Computed values

formula, symmetry, case, theory, remark, result
reaction Ru(cymene)* → Ru* + cymene* on Ru(0001), -, cymene: p-cymene, rev-vdW-DF2, this method missed its lab check; the saddle has no imaginary mode on a rigid slab, "forward barrier E_a,fwd, referenced to the adsorbed reactant 0.77 eV"
unimolecular decomposition of SiHF2(g) to SiF2(g) and H(g), -, -, ωB97M-V//ωB97X-D3(BJ), not checked against measurements, bond dissociation energy D_0 1.56 eV
PtAl, P2_13, "freestanding [100]-oriented nanowire, 1.58 nm in diameter,, 66 atoms per unit cell, composition Al33Pt33", r²SCAN, -, DOS at E_F 0.260 states/(eV atom)
surface reaction Ni(CH3N(CH3)CH2CHN(CH3)CH3)(ads) → Ni(ads) + CH3N(CH3)CH2CHN(CH3)CH3(ads) on NiSi2(111) (Si termination), -, -, RPBE//rev-vdW-DF2, this method puts whole depositions too far uphill, reaction energy at infinite separation of the adsorbed species 0.02 eV